crystal	symmetry	case	method	result
Zn8S2Se3Te3	Pmm2	-	SevenNet-0 (machine-learned potential)	volume 22.0 Å³ per atom
Pb2SeS	P4/mmm	under uniaxial strain of +1.6% in the [001] direction	PBE	lattice constant a 4.319 Å; lattice constant c 6.212 Å; density 7.529 g/cm³; mean distance to the nearest neighbour 3.054 Å; shortest distance from S to its first shell of neighbours 3.054 Å; longest distance from S to its first shell of neighbours 3.106 Å
rutile TaO2	P42/mnm	-	RPBE	density of states within about 0.2 eV of the Fermi level 0.406 states/eV per atom
MgCdZnS3	P3m1	under biaxial strain of -1.2% in the (0001) plane	PBE	volume 22.7 Å³ per atom